We ran MS0 on ScTi4Al5 [P4/mmm] (on the lattice of ScTi4In5) and found that its net spin moment is 0.1 μB/atom.
We ran vdW-DF-C09 on FeI3 [P63/mcm, No. 193] (in the unit cell of RuI3) and found that its net spin moment is 1.0 μB/atom.